DFT results

Compound  Space group  Method  Density [g/cm³]  Mean distance to the nearest neighbour [Å]  Lattice constant a [Å]  Lattice constant c [Å]  Mean distance from the O site to its 3 nearest neighbours [Å]
ordered In₀.₅Ga₀.₅O  P3m1, #156  r²SCAN+D3(BJ)  6.163  2.022  3.256  12.71  2.022